With r2SCAN on a learned potential's geometries, we obtain for an extra He atom in amorphous Ti42Si8N50 (mean over cells) (remark: a learned potential made the glass; too high, as those sites weren't relaxed in DFT) a median site energy of the other sites relative to the most stable site of 1.83 eV. With PBEsol on HSE06 geometries, we obtain for In<sub>Sn</sub>-In<sub>Sn</sub> in rutile SnO<sub>2</sub> in P4<sub>2</sub>/mnm (charge 0, spin 1, about Cs symmetry, nucleus: Sn with 6 O at 2.01 to 2.16 Å, 5.13 Å from the atom with the most spin) (remark: not a gapped ground state in this method; the isotropic part lacks core polarization) a ¹¹⁹Sn isotropic hyperfine parameter of 78.6 MHz and an anisotropic ¹¹⁹Sn hyperfine coupling constant b (A∥ = a + 2b) of 2.03 MHz. With detailed balance with unit sticking on rev-vdW-DF2, we obtain for C<sub>2</sub>H<sub>2</sub> on Al/Cu-terminated η2-CuAl(001) (axis setting b < c < a) (remark: this method missed its lab check on binding energies) a log10 of the desorption rate constant in s⁻¹ at 200 °C of -4.7, a log10 of the desorption rate constant in s⁻¹ at 300 °C of -1.0 and a log10 of the desorption rate constant in s⁻¹ at 400 °C of 1.6. Calculations on an O atom (bonded to 2 In and 1 Ga; 3.25 Å from the defect) at an O vacancy (charge 0; the missing O was bonded to 3 In; nearest metals In at 1.6 Å, In at 1.9 Å, In at 2.3 Å, In at 3.3 Å and In at 3.5 Å) in amorphous In-Ga mixed oxide with a molar In-to-Ga ratio of 2:1 with HSE06 on r2SCAN geometries (remark: such values missed their lab check; a learned potential made the glass) yield a ¹⁷O C_Q of 5.19 MHz.